Computed values

formula; space group; case; functional; result
MnSe2; Fd-3m; on the lattice of MnS2; PBE; "average nearest-neighbour interatomic distance 2.424 Å; Se-site bond length averaged over the 3 nearest neighbours 2.424 Å"
weberite-type O7TaY3; C2221; (001)-plane biaxial strain: +3%, cell clamped out of plane; PBEsol; electron effective mass 1.11 m0
C2Li3NaO6; C2/m; under 12 GPa pressure; PBE+D3; electron effective mass 1.77 m0
Co3GePdSi3; Pm; -; revPBE; formation energy per atom -0.37 eV/atom